DFT results

gallium zinc oxide (amorphous, 1 Ga per 2 Zn), Zn atom (neighbours O at 1.89, 1.94, 1.95 and 1.96 Å; nearest metal Ga at 3.06 Å; 3.94 Å from the defect) at an O vacancy holding one H (charge 0; as H on metal; the missing O was bonded to 3 Ga; nearest metals Ga at 1.7 Å, Ga at 1.9 Å, Ga at 2.1 Å, Zn at 2.6 Å and Zn at 3.4 Å) by r2SCAN (remark: not checked against measurements; a learned potential made the glass; it may ionize in a larger cell; the isotropic part lacks core polarization; this form is never the stable one in HSE06) -> contact hyperfine coupling to the Zn-67 nucleus 11.6 MHz, principal value of A(⁶⁷Zn) with the smallest magnitude 10.9 MHz, principal ⁶⁷Zn hyperfine coupling constant of intermediate magnitude 11.0 MHz, principal value of A(⁶⁷Zn) with the largest magnitude 13.0 MHz
amorphous InGaZnO₄ cooled from the melt at 270 K/ps, Zn atom (neighbours O at 1.92, 1.92, 1.95 and 2.11 Å; H at 1.70 Å; nearest metal Ga at 2.74 Å; 1.7 Å from the defect) at interstitial H (charge 0; as H on metal; nearest metals Zn at 1.7 Å, Ga at 2.4 Å, Zn at 2.5 Å, Ga at 2.8 Å and In at 3.0 Å) by r2SCAN (remark: a learned potential made the glass; the structure isn't a minimum in HSE06; the isotropic part lacks core polarization; this form is never the stable one in HSE06) -> contact hyperfine coupling to the Zn-67 nucleus -49.6 MHz, principal value of A(⁶⁷Zn) with the smallest magnitude -34.2 MHz, principal ⁶⁷Zn hyperfine coupling constant of intermediate magnitude -45.8 MHz, principal value of A(⁶⁷Zn) with the largest magnitude -68.6 MHz
gallium zinc oxide (amorphous, 1 Ga per 1 Zn), Zn atom (neighbours O at 1.94, 1.98, 2.06 and 2.10 Å; nearest metal Zn at 2.60 Å; 4.74 Å from the defect) at an O vacancy (charge +1; the missing O was bonded to 1 Ga and 2 Zn; nearest metals Ga at 1.8 Å, Zn at 2.1 Å, Zn at 2.2 Å, Ga at 2.9 Å and Ga at 3.3 Å) by LAK on r2SCAN geometries (remark: not checked against measurements; a learned potential made the glass; the isotropic part lacks core polarization; this form is never the stable one in HSE06) -> contact hyperfine coupling to the Zn-67 nucleus 8.5 MHz, principal value of A(⁶⁷Zn) with the smallest magnitude 8.0 MHz, principal ⁶⁷Zn hyperfine coupling constant of intermediate magnitude 8.4 MHz, principal value of A(⁶⁷Zn) with the largest magnitude 9.2 MHz
gallium zinc oxide (amorphous, 1 Ga per 5 Zn), Zn atom (neighbours O at 1.94, 1.96 and 1.98 Å; nearest metal Ga at 2.80 Å; 1.84 Å from the defect) at an O vacancy (charge +1; the missing O was bonded to 1 Ga and 3 Zn; nearest metals Ga at 1.7 Å, Zn at 1.8 Å, Zn at 2.8 Å, Zn at 2.8 Å and Zn at 3.1 Å) by HSE06 on r2SCAN geometries (remark: not checked against measurements; a learned potential made the glass; the isotropic part lacks core polarization; this form is never the stable one in HSE06) -> contact hyperfine coupling to the Zn-67 nucleus 108 MHz, principal value of A(⁶⁷Zn) with the smallest magnitude 96.0 MHz, principal ⁶⁷Zn hyperfine coupling constant of intermediate magnitude 101 MHz, principal value of A(⁶⁷Zn) with the largest magnitude 128 MHz